Computed values

[r2SCAN+D4] La2MoO6 (I-42m): lowest optical phonon frequency = 46 cm^-1, wavenumber of the highest vibrational mode at the Brillouin zone center with TO–LO splitting = 972 cm^-1, combined spectral width of the hyperbolic regions = 414 cm^-1
[r2SCAN+rVV10] multilayer Ti2CO2 MXene: lowest optical phonon frequency = 134 cm^-1, wavenumber of the highest vibrational mode at the Brillouin zone center with TO–LO splitting = 780 cm^-1, combined spectral width of the hyperbolic regions = 352 cm^-1
[r2SCAN+rVV10] tetragonal Tl2Na2OBr2 (I4/mmm): lowest optical phonon frequency = 37 cm^-1, wavenumber of the highest vibrational mode at the Brillouin zone center with TO–LO splitting = 421 cm^-1, Na vibrational wavenumber (in phase with its own images) = 188 cm^-1
[r2SCAN+rVV10] AgGaBr4 (I41/a): lowest optical phonon frequency = 24 cm^-1, wavenumber of the highest vibrational mode at the Brillouin zone center with TO–LO splitting = 290 cm^-1, Ag vibrational wavenumber (in phase with its own images) = 84 cm^-1
[r2SCAN+rVV10] trigonal CaAs2O6 (P-31m): lowest optical phonon frequency = 200 cm^-1, wavenumber of the highest vibrational mode at the Brillouin zone center with TO–LO splitting = 791 cm^-1, combined spectral width of the hyperbolic regions = 272 cm^-1
[r2SCAN+rVV10] monoclinic Be2GeF6 (C2): lowest optical phonon frequency = 93 cm^-1, wavenumber of the highest vibrational mode at the Brillouin zone center with TO–LO splitting = 980 cm^-1, combined spectral width of the hyperbolic regions = 478 cm^-1
[r2SCAN+rVV10] monoclinic NbO4Cl (Cc): lowest optical phonon frequency = 70 cm^-1, wavenumber of the highest vibrational mode at the Brillouin zone center with TO–LO splitting = 970 cm^-1, combined spectral width of the hyperbolic regions = 596 cm^-1, ω_min of the polar optical modes = 70 cm^-1
[r2SCAN+rVV10] Ra2CaBr6 (P-62m): lowest optical phonon frequency = 53 cm^-1, highest phonon frequency = 189 cm^-1
[r2SCAN+rVV10] Cs2NaBiCl6 (P-3m1): lowest optical phonon frequency = 27 cm^-1, highest phonon frequency = 262 cm^-1
[r2SCAN+rVV10] LiBF4 (Cmcm): lowest optical phonon frequency = 113 cm^-1, wavenumber of the highest vibrational mode at the Brillouin zone center with TO–LO splitting = 1216 cm^-1, combined spectral width of the hyperbolic regions = 424 cm^-1
[r2SCAN+rVV10] triclinic ZnC2N3 (P-1): lowest optical phonon frequency = 46 cm^-1, wavenumber of the highest vibrational mode at the Brillouin zone center with TO–LO splitting = 2357 cm^-1, combined spectral width of the hyperbolic regions = 277 cm^-1
[r2SCAN+rVV10] K2Zn(SeO3)2 (R-3m): lowest optical phonon frequency = 60 cm^-1, wavenumber of the highest vibrational mode at the Brillouin zone center with TO–LO splitting = 832 cm^-1, combined spectral width of the hyperbolic regions = 258 cm^-1
[r2SCAN+rVV10] Li2BeF4 (Pnma): lowest optical phonon frequency = 75 cm^-1, wavenumber of the highest vibrational mode at the Brillouin zone center with TO–LO splitting = 1007 cm^-1, combined spectral width of the hyperbolic regions = 443 cm^-1, ω_min of the polar optical modes = 281 cm^-1
[r2SCAN+rVV10] orthorhombic PdK2P2 (Cmcm): lowest optical phonon frequency = 66 cm^-1, wavenumber of the highest vibrational mode at the Brillouin zone center with TO–LO splitting = 503 cm^-1
[r2SCAN+rVV10] monoclinic TaLiOCl4 (C2/m): lowest optical phonon frequency = -52 cm^-1, wavenumber of the highest vibrational mode at the Brillouin zone center with TO–LO splitting = 782 cm^-1
[r2SCAN+D4] TaNbO5 (Cc): lowest optical phonon frequency = 95 cm^-1, wavenumber of the highest vibrational mode at the Brillouin zone center with TO–LO splitting = 983 cm^-1, combined spectral width of the hyperbolic regions = 723 cm^-1, ω_min of the polar optical modes = 101 cm^-1
[r2SCAN+rVV10] trigonal HgPb4Te5 (P3m1): lowest optical phonon frequency = 14 cm^-1, wavenumber of the highest vibrational mode at the Brillouin zone center with TO–LO splitting = 159 cm^-1
[r2SCAN+rVV10] Tl4PbTe3 (I4/mcm): lowest optical phonon frequency = -21 cm^-1, wavenumber of the highest vibrational mode at the Brillouin zone center with TO–LO splitting = 107 cm^-1
[r2SCAN+rVV10] rhombohedral BiTlTe2 (R-3m): lowest optical phonon frequency = 46 cm^-1, wavenumber of the highest vibrational mode at the Brillouin zone center with TO–LO splitting = 130 cm^-1
[r2SCAN+rVV10] orthorhombic Li2TeCl6 (Pnnm): lowest optical phonon frequency = 46 cm^-1, ω_min of the polar optical modes = 46 cm^-1, width of the negative-permittivity region between 30 and 330 cm⁻¹ = 91 cm^-1
[r2SCAN+rVV10] BeThO3 (P21/m): lowest optical phonon frequency = -100 cm^-1, wavenumber of the highest vibrational mode at the Brillouin zone center with TO–LO splitting = 1123 cm^-1
[r2SCAN+rVV10] cassiterite (SnO2): lowest optical phonon frequency = 111 cm^-1, wavenumber of the highest vibrational mode at the Brillouin zone center with TO–LO splitting = 772 cm^-1, combined spectral width of the hyperbolic regions = 306 cm^-1
[r2SCAN+D4] orthorhombic IBr (Cmcm): lowest optical phonon frequency = 34 cm^-1, wavenumber of the highest vibrational mode at the Brillouin zone center with TO–LO splitting = 188 cm^-1, combined spectral width of the hyperbolic regions = 90 cm^-1, ω_min of the polar optical modes = 57 cm^-1
[r2SCAN+rVV10] orthorhombic BaI2 (Pnma): lowest optical phonon frequency = 28 cm^-1, highest phonon frequency = 138 cm^-1
[r2SCAN+rVV10] Rb2PbSb4Te8 (P2/m): lowest optical phonon frequency = 28 cm^-1, wavenumber of the highest vibrational mode at the Brillouin zone center with TO–LO splitting = 165 cm^-1
[r2SCAN+rVV10] orthorhombic PdRb2Te2 (Immm): lowest optical phonon frequency = 43 cm^-1, wavenumber of the highest vibrational mode at the Brillouin zone center with TO–LO splitting = 202 cm^-1
[r2SCAN+rVV10] triclinic ScPS4 (P-1): lowest optical phonon frequency = 98 cm^-1, wavenumber of the highest vibrational mode at the Brillouin zone center with TO–LO splitting = 628 cm^-1
[r2SCAN+rVV10] cubic PdP4S3 (I-43m): lowest optical phonon frequency = 40 cm^-1, wavenumber of the highest vibrational mode at the Brillouin zone center with TO–LO splitting = 529 cm^-1
[r2SCAN+rVV10] TlPb2InS4 (Cmmm): lowest optical phonon frequency = 37 cm^-1, wavenumber of the highest vibrational mode at the Brillouin zone center with TO–LO splitting = 263 cm^-1
[r2SCAN+rVV10] rhombohedral TlICl2 (R-3m): lowest optical phonon frequency = 17 cm^-1, wavenumber of the highest vibrational mode at the Brillouin zone center with TO–LO splitting = 288 cm^-1, Tl vibrational wavenumber (in phase with its own images) = 30 cm^-1
[r2SCAN+rVV10] trigonal ScAgSe2 (P-3m1): lowest optical phonon frequency = 57 cm^-1, wavenumber of the highest vibrational mode at the Brillouin zone center with TO–LO splitting = 301 cm^-1, Ag vibrational wavenumber (in phase with its own images) = 67 cm^-1
[r2SCAN+rVV10] tetragonal PbBrCl (P4/nmm): lowest optical phonon frequency = -2 cm^-1, wavenumber of the highest vibrational mode at the Brillouin zone center with TO–LO splitting = 233 cm^-1